Simulation summary

Q: What does vdW-DF2 give for cubic ScNi (Pm3̄m)?
A: The average DOS within approximately ±0.2 eV of the Fermi level is 0.719 states/eV per atom, the mean Fermi velocity ⟨vF⟩ is 5.653 10⁵ m/s, the unscreened plasma energy averaged over polarisation directions is 6.042 eV and the ρ0λ averaged over transport directions is 7.597 10⁻¹⁶ Ω m².

Q: What does PBEsol+DMFT give for hexagonal Mo₃Co₂Ni (P6̄m2)?
A: The highest long-lived on-site d-electron moment in the paramagnetic (PM) phase is 0.365 μB, the largest instantaneous d-shell magnetic moment is 1.770 μB and the mass enhancement factor is 1.497.

Q: What does Hartree-Fock give for LiScNiSi (F-43m) (+1.2% biaxial strain in the (001) plane)?
A: The lowest zone-center optical phonon frequency (negative if imaginary) is 170.4 cm-1.

Task: estimate the rMS-RPBEl result for tetragonal PtAg₂Cu₄ (I4/mmm).
Answer: average DOS within approximately ±0.2 eV of the Fermi level 0.345 states/eV per atom